DFT results

[HSE06] Cd3ZnTe4 (Pmc21), (010) slab, 15.6 Å thick film: electron affinity χ = 3.73 eV
[r2SCAN] BaSr3Mg4Ag4 (Amm2): average distance from Sr to its 9 nearest neighbors = 3.535 Å
[r2SCAN] RuFe2Al3 (P4/mmm), Ru_Al^{×} (8-fold site), supercell size: 24 atoms: density of electronic states g(E) within roughly 0.4 eV on either side of the Fermi level = 0.612 states/eV per atom, degree of spin polarisation around E_F = -47.51 %, net spin magnetisation per cell = 18.83 Bohr magnetons, largest on-site spin moment = 2.372 Bohr magnetons
[r2SCAN+D4] 12H-cadmium(II) iodide (P-3m1), sheet, thickness of 3 layers: electron affinity χ = 3.86 eV